Computed values

r2SCAN+rVV10 predicts that a Si atom (in C4H12NSi; bonded to N and 2 C, and to O of the surface) of reacted SiMe2(NMe2)2 (split into C4H12NSi (on Ga and O) and C2H6N (on Ga)) on adsorbate-free β-Ga2O3(010) (coverage 0.73 per nm²) (remark: the surface is metastable, as it has a lower form; other products may be lower) has a bonded Si–N distance of 1.84 angstrom, a bonded Si–C distance of 1.87 angstrom, a Si–O bond length to the surface of 1.67 angstrom and a vertical offset Δz from the highest non-H atom of the pre-adsorption surface of 1.6 angstrom. r2SCAN+rVV10 gives a Si atom (bonded to N and 3 C; one of 2 alike) of intact adsorbed SiMe3(NHSiMe3) on clean (10-10) surface of AlN (coverage 0.59 per nm²) (remark: at best metastable, as a reacted form is lower) a bonded Si–N distance of 1.81 angstrom, a Si-C bond length (min) of 1.86 angstrom, a Si-C bond length (max) of 1.88 angstrom and a vertical offset Δz from the highest non-H atom of the pre-adsorption surface of 3.0 angstrom.